Simulation summary

With r2SCAN+rVV10, we obtain for C9H21P (space group #2) a heat of formation of -0.17 eV/atom.
Calculations on Hg3FeO2F6 (space group R-3m) with r2SCAN+U+rVV10 (remark: metallic, and in good metals electrons carry most of the heat) yield a B/G ratio of 3.57, a longitudinal wave speed c_L of 3.70 km s⁻¹, a transverse elastic wave velocity v_t of 1.67 km s⁻¹, a Debye sound velocity v_D of 1.89 km s⁻¹, a T_D of 235 K and a lower limit of lattice thermal conductivity of 0.69 W/(m·K).